* monoclinic NbV₃O₁₀ (No. 6): PET-OMAD-S+D3(BJ) (machine-learned potential) compression modulus 57 GPa
* rhombohedral Ta₄Nb₂VC₇ (No. 160): DFT-PBEsol compression modulus 332 GPa
* tetragonal La₄Ni₄Fe₃RuAl₈ (No. 121): SevenNet-l3i5 (machine-learned potential) compression modulus 97 GPa
* rhombohedral GaScO₃ (No. 161): DFT-PBEsol compression modulus 187 GPa
* monoclinic ordered Ir₂Si₀.₇₅Ge₀.₂₅ (No. 6): MACE-MPA-0 (machine-learned potential) compression modulus 331 GPa
* GaTaO4 (C2/m): MACE-MPA-0 (machine-learned potential) compression modulus 156 GPa
* triclinic InAlGa₂P₂Sb₂ (No. 1): DFT-r2SCAN compression modulus 65 GPa
* Hg2ZnSTe2 (P3m1): PET-MAD-S 1.6 (machine-learned potential) compression modulus 45 GPa
* monoclinic ThTlTe₂Br (No. 11): DFT-PBEsol compression modulus 21 GPa
* tetragonal Ir₄Pt₂AlCo₅ (No. 139): DFT-PBEsol (remark: doubtful) compression modulus 263 GPa
* rhombohedral Co₅Cu₂ (No. 166): DFT-PBEsol compression modulus 215 GPa
* WPt9In2 (P4/mmm): PET-MAD-S 1.6 (machine-learned potential) compression modulus 186 GPa
* monoclinic Sb₂SSe₂ (No. 8): PET-OMat-S+D3(BJ) (machine-learned potential) compression modulus 37 GPa
* Ti5Mo2C7 (R-3m): PET-OMAD-S (machine-learned potential) compression modulus 277 GPa
* monoclinic Cd₃HgBeSTe₄ (No. 6): PET-OMAD-S (machine-learned potential) compression modulus 46 GPa
* monoclinic Al₂V₂O₇ (No. 15): MACE-MPA-0 (machine-learned potential) compression modulus 111 GPa
* K4LiCuAsSb (Cm): DFT-r2SCAN compression modulus 19 GPa
* orthorhombic Ti₅MoMn₆ (No. 71): PET-OMat-S (machine-learned potential) compression modulus 177 GPa
* Ti3V2Al (Cmmm): DFT-r2SCAN compression modulus 134 GPa
* rhombohedral Fe₅Pt (No. 166): EAM (force field) (remark: not the ground state) compression modulus 130 GPa
* Y2ZrAs3 (I4/mmm): PET-OMat-S (machine-learned potential) compression modulus 86 GPa
* tetragonal CdBeZnHgTe₄ (No. 82): DFT-PBEsol compression modulus 48 GPa
* Zn3CdSi4As8 (C2): PET-OMat-S (machine-learned potential) compression modulus 64 GPa
* hexagonal Ca₂RhAl₃ (No. 194): DFT-PBEsol compression modulus 77 GPa